With DFT (r2SCAN), we obtain for tetragonal Al5HfNi2 (space group I4/mmm) a work of adhesion to Mg(0001) by r2SCAN of 1.75 J/m², an energy of the interface with Mg(0001) by r2SCAN of 0.61 J/m² and a wetting ratio with Mg(0001) by r2SCAN of 1.429.